First-principles data

According to HSE06, a Si dangling bond (backed by two Si and one Ge) near the interface of SiO2 on Si0.5Ge0.5(001) strained to Si (0.8 Å into the Si0.5Ge0.5 from interface 2, total charge +1, reaction: Si-H + H in a bond of the channel → bare Si + H2) (remark: one path at one site in one model; the H2 is bound to the site; the reactants have a lower arrangement; this method missed its lab check) has an energy of the initial configuration referenced to the lone neutral dangling bond, a free H2 molecule and a hole at the Si0.5Ge0.5 VBM of 0.11 eV.